DFT results

r²SCAN run on amorphous InGaZnO4 (cooled at 270 K/ps), Ga atom (bonded to 5 O; to 4 O without the defect; 3.26 Å from the defect) at an O vacancy holding one H (charge +1; as H on metal; the missing O was bonded to 2 In, 1 Ga and 1 Zn; nearest metals In at 2.0 Å, Zn at 2.2 Å, In at 2.8 Å, Ga at 3.3 Å and Ga at 3.5 Å) (remark: not checked against measurements; a learned potential made the glass; includes a lasting rearrangement of the glass; without the cell's charged background, about 0.2 eV higher per unit of positive charge; with the core hole its sign may differ) finished: initial-state Ga 1s core-level shift (CLS) from the mean Ga binding energy in the defect-free film = 0.16 eV, defect-induced initial-state shift in the Ga 1s binding energy of the same atom = -0.07 eV